bare Ru(0001), reaction Si(OH)(OtBu)3 → Si(OtBu)3* + OH* (Si(OH)(OtBu)3 = tris(tert-butoxy)(hydroxy)silane), 1.01 nm² cell / rev-vdW-DF2//r2SCAN+rVV10 (remark: r2SCAN+rVV10 missed its lab check on barriers; a lower path may exist; crowded by its periodic images) / ETS − EIS, with the adsorbed state as initial state (IS) 0.95 eV / transition-state level, with the zero of energy at the separated reactants -0.44 eV
thermal ALD growth of Ir on Ir(111) from alternating pulses of [Ir(Me-amd)(CO)2] and CH3CH2OH, doses: 10 Pa for 2 s then 100 Pa for 10 s, with 5 s purges, Me-amd: N,N'-dimethylacetamidinate / a mean-field microkinetic model on rev-vdW-DF2 (worse than guessing on published processes) (remark: this model missed its lab check; the model has no sink for the precursor's carbon, so any that stays limits growth; by-products leave only because the model's crowding weakens their binding; unlimited, CVD-like growth from an endless supply of gas, with solid C favoured) / net areal density of Ir atoms added per cycle at 300 °C 3.6 atoms/nm² / net areal density of Ir atoms added per cycle at 400 °C 170 atoms/nm²
amorphous HfO2 surface bearing 6.7 OH groups per nm², reaction [I]* + Hf(NMe2)4 → NMe2* + [I]Hf(NMe2)3 (Hf(NMe2)4 = tetrakis(dimethylamido)hafnium) at a full inhibitor layer of iodoethane (bound by EtI → C2H5* + I*; 1.7 per nm²), 1.19 nm² cell / r2SCAN+rVV10 (remark: not checked against measurements; from a constrained structure, not a true saddle; one patch of a glass that a learned potential made; the constraint may raise the top) / transition-state level, with the zero of energy at the separated reactants -0.50 eV
substitutionally doped 2H-MoSe2 (P63/mmc, Re on Mo, site fraction 12.5%, N_Re = 2.0×10²¹ cm⁻³), bulk layered crystal, periodic array of neutral dopants, at the undoped r2SCAN+rVV10 lattice / r2SCAN on r2SCAN+rVV10 geometries (remark: the same calculation in HSE06 missed its lab check) / spin-orbit correction to the optical effective mass m*_opt in a rigid-band model of the pristine host at equal electron density 2 %
loss of one H atom from adsorbed CH3CH2I to the Mo(110) surface, leaving CH2CH2I* and H* / harmonic transition-state theory on rev-vdW-DF2 (remark: this method missed its lab check on barriers; the path may rise further; only an estimate, as no saddle converged; further bonds break past the saddle) / log10(kf/s⁻¹) at 200 °C 9.9 / log10(kf/s⁻¹) at 300 °C 10.3 / log10(kf/s⁻¹) at 400 °C 10.6 / log10 γ at 300 °C, γ = reaction probability per gas-surface collision 0.0
the gas-phase ligand exchange ZrCl4 + SiH2Cl2 → ZrHCl3 + SiHCl3 / transition-state theory with Eckart tunneling on PBE0-D3(BJ)//ωB97X-D3(BJ) (remark: not checked against measurements; a lower saddle may exist) / log10 of the high-pressure-limit rate constant (cm³ molecule⁻¹ s⁻¹) at 100 °C -27.8 / log10 of the high-pressure-limit rate constant (cm³ molecule⁻¹ s⁻¹) at 200 °C -25.1 / log10 of the high-pressure-limit rate constant (cm³ molecule⁻¹ s⁻¹) at 300 °C -23.3 / log10 of the high-pressure-limit rate constant (cm³ molecule⁻¹ s⁻¹) at 400 °C -21.9
amorphous SiO2 surface bearing 4.1 OH groups per nm², reaction O-[C5H15N2Si]* + MoO2Cl2 → O-MoOCl2(O[C5H15N2Si])* at a full inhibitor layer of tris(dimethylamino)(methyl)silane (bound by SiMe(NMe2)3 + H* → SiC5H15N2* + C2H7N; 1.4 per nm²), 1.45 nm² cell / rev-vdW-DF2//r2SCAN+rVV10 (remark: not checked against measurements; one patch of a glass that a learned potential made; other bonds change too; the slab has a lower form) / energy of the adsorbed products relative to the separated reactants -0.72 eV
Si(111), with one Cl on each top Si atom, etch step Cl(g) → Cl (on the site's own Si), with the surface's Si-Si and Si-Si (the named bond) parted (the first reaction of Cl• near the Si-Si back bond of (*Si)2SiCl2; once the site has reacted with 1 Cl2), 1.15 nm² cell / r2SCAN+rVV10 (remark: this method missed its lab check on barriers; an adsorbed atom starts beneath the surface; another bond may react more easily; includes the strain of a crowded layer; semilocal DFT tends to lower or remove radicals' barriers; without the halogen atom's spin-orbit coupling) / relative energy of the transition state, with the separated reactants as zero -0.11 eV
a-In2O3, In atom (bonded to 6 O; 3.93 Å from the defect) at interstitial H (charge +1; as a hydroxyl; nearest metals In at 2.5 Å, In at 2.5 Å, In at 2.6 Å, In at 2.7 Å and In at 2.8 Å) / HSE06 on r2SCAN geometries (remark: such values missed their lab check, which had only other elements; a learned potential made the glass) / ¹¹⁵In nuclear quadrupole coupling constant (C_Q) -227 MHz
near-interfacial V_O in an amorphous Al2O3/InGaZnO4 bilayer, both layers amorphous, 2.0 Å into the amorphous Al2O3 from interface 2 / TASK (remark: one site in one model; shallow levels aren't counted; a lower structure may be missing) / stable charge state q for any EF in the a-InGaZnO4 gap 2 e
Te-substituted InAs (F-43m, 1.56% Te occupancy on the As site, 2.8×10²⁰ cm⁻³), periodic array of neutral dopants, at the undoped r2SCAN+rVV10 lattice, no spin-orbit coupling / LAK on r2SCAN geometries (remark: not checked against measurements) / ratio of doped to pristine band group velocity at the Fermi level, with supercell folding corrected for 1 / Fermi-surface spectral weight of the unfolded band 99 % / Te contribution to the band at the Fermi level 0.9 % / projected weight of the undoped band on the atom to be replaced, at the Fermi surface 0.6 %
loss of one H atom from adsorbed C2H2 to the Co(0001) surface, leaving CHC* and H* / rev-vdW-DF2 / carbon-hydrogen distance in the activated complex (bond being broken) 1.68 angstrom / magnitude of the imaginary vibrational wavenumber at the saddle point, slab kept rigid 819 1/cm / net charge on the adsorbate at the saddle point (Bader partitioning) -0.79 e / ΔE_ZPE‡ for the forward reaction -0.15 eV